## clean bixbyite In<sub>2</sub>O<sub>3</sub>(111) surface, surface O atom (bonded to O and 2 In; 0.2 Å below the adsorbate-free surface's top heavy atom) beside reacted F2 (split into 2 × F (on In)), surface concentration Γ = 0.56 nm⁻²
r²SCAN ΔSCF on r²SCAN+rVV10 geometries results
remark: its lab check passed, but had no case like this; other products may be lower
initial-state O 1s chemical shift referenced to the substrate signal: 1.68 eV

## TiN(100) (clean surface), O atom (in C4H10O3P; bonded to H and P) of reacted BuPO3H2 (split into C4H10O3P (on Ti) and H (on Ti)), surface concentration Γ = 0.56 nm⁻²
r²SCAN ΔSCF on r²SCAN+rVV10 geometries results
remark: not checked against measurements; other products may be lower
initial-state part of the O 1s shift (relative to O bonded to H and P in gaseous BuPO3H2, after adding the adsorbate-free surface's work function): -1.73 eV

## a-Al<sub>2</sub>O<sub>3</sub>-coated a-InGaZnO<sub>4</sub>, O atom (bonded to 3 Al at 1.72 to 1.93 Å; 2.9 Å from the defect's centre; 2.9 Å into the amorphous Al2O3 from the interface) at an O vacancy with 2 N in place of 2 O beside it (charge +3; spin moment 1 μB; 0.5 Å into the amorphous Al2O3 from the interface) in a stack
PBEsol ΔSCF on HSE06 geometries results
remark: atoms' shifts narrowly missed their lab check; one small model of the interface; includes a wider rearrangement of the stack; an unsure alignment; atoms move off their sites
initial-state component of the O 1s binding-energy shift, referenced to the average peak position inside the pristine a-Al<sub>2</sub>O<sub>3</sub>: 0.98 eV
screening contribution to the O 1s binding-energy shift with respect to the average inside the a-Al<sub>2</sub>O<sub>3</sub> without the defect: -0.14 eV

## hydroxylated (0001) surface of hexagonal La<sub>2</sub>O<sub>3</sub> with 10.0 OH groups per nm², surface O atom (bonded to 3 La, and to Al of the adsorbate; 0.7 Å below the adsorbate-free surface's top heavy atom) beside the adsorbed product of the step O-H* + AlMe2Cl → O-AlMeCl* + CH4, surface concentration Γ = 0.83 nm⁻²
r²SCAN ΔSCF on r²SCAN+rVV10 geometries results
remark: its lab check passed, but had no case like this; one of several forms of this termination; the surface is metastable, as it has a lower form; the substrate's O line converged slowly; the product may have lower forms
initial-state O 1s chemical shift referenced to the substrate signal: 0.19 eV